Calculated properties

[r²SCAN] amorphous Ga-Zn oxide (Ga:Zn = 5:1), O atom (bonded to 2 Ga and 1 Zn; 3.13 Å from the defect) at an O vacancy (charge 0; the missing O was bonded to 3 Ga; nearest metals Ga at 1.5 Å, Ga at 1.5 Å, Ga at 2.4 Å, Ga at 2.9 Å and Ga at 3.3 Å) (remark: not checked against measurements; a learned potential made the glass; with the core hole its sign may differ): O 1s binding energy shift in the initial-state approximation, relative to the O mean in the pristine film = -0.22 eV, change in the atom's initial-state O 1s binding energy on introducing the defect = 0.03 eV
[r²SCAN] amorphous In-Ga oxide (In:Ga = 1:5), O atom (bonded to 1 In and 2 Ga; 2.84 Å from the defect) at interstitial H (charge -1; as H on metal; nearest metals Ga at 1.6 Å, In at 2.0 Å, In at 3.3 Å, Ga at 3.4 Å and Ga at 3.5 Å) (remark: not checked against measurements; a learned potential made the glass; usually not the lowest form at this charge; without the cell's charged background, about 0.2 eV higher per unit of positive charge; with the core hole its sign may differ): O 1s binding energy shift in the initial-state approximation, relative to the O mean in the pristine film = 0.09 eV, change in the atom's initial-state O 1s binding energy on introducing the defect = -0.06 eV
[DLPNO-CCSD(T)/CBS//B3LYP-D4 plus ωB97M-V/SMD solvation] aqueous SiF3-CH2CH2SiH3 + OH⁻ reaction (Si-C bond broken, SiC or SiCO cluster model), microsolvated by 3 extra waters, 1 mol/L etchant, associative route (remark: this method missed its lab check; the change with temperature is unreliable): log10 k (Eyring, per bond, k in s⁻¹, 80 °C, 1 M etchant) = -9.6
[r²SCAN] a-Ga-Zn-O (cation ratio Ga:Zn = 1:5), Ga atom (bonded to 4 O at 1.82 to 1.88 Å), pristine, quenched model 4 (remark: such values missed their lab check; a learned potential made the glass): ⁷¹Ga quadrupole coupling constant (C_Q) = 9.6 MHz, quadrupolar asymmetry = 0.47
[ωB97M-V//ωB97X-D3(BJ)] gaseous SeCl(OtBu), name: (tert-butoxo)chloroselenium (remark: not checked against measurements; the ion is at best metastable): adiabatic IP = 8.38 eV
[PBEsol + non-self-consistent spin-orbit coupling on rescaled r2SCAN geometries] trigonal Pt2Al3 intermetallic (#164), unsupported nanowire of diameter 1.18 nm with its axis along [2-1-10], made, longitudinal transport at 300 K, one 29-atom Al17Pt12 unit per period (remark: not checked against measurements; partly reconstructed from the ideal cut): Sharvin conductance at a Fermi-level offset of -0.2 eV = 6.81 G₀, Sharvin conductance at a Fermi-level offset of -0.1 eV = 5.52 G₀, Sharvin conductance at a Fermi-level offset of +0.1 eV = 5.53 G₀, Sharvin conductance at a Fermi-level offset of +0.2 eV = 5.18 G₀
[r2SCAN+rVV10] HfO2(-111) (monoclinic, fluorinated surface, 18.3 F/nm²), reaction Hf* + 4 F* + 2 N2H4(g) → Hf vacancy + HfF4(N2H4)2(g) at a top Hf atom (originally bonded to 6 F; already out on the surface, 6.3 Å from its lattice site), rebuilt surface geometry, in-plane cell area 1.31 nm² (remark: not checked against measurements; the surface has many rebuilt forms, and lower ones may exist; the surface is metastable, as it has a lower form): overall ΔE per removed atom = 0.23 eV
[HSE06 on r2SCAN geometries] a-In-Zn-O (cation ratio In:Zn = 1:5), O atom (bonded to 2 In and 2 Zn; 3.02 Å from the defect) at interstitial H (charge -1; as H on metal; nearest metals Zn at 1.7 Å, In at 1.9 Å, In at 2.8 Å, Zn at 2.8 Å and Zn at 2.9 Å) (remark: such values missed their lab check; a learned potential made the glass; usually not the lowest form at this charge): ¹⁷O quadrupole coupling C_Q (eQV_zz/h) = 2.18 MHz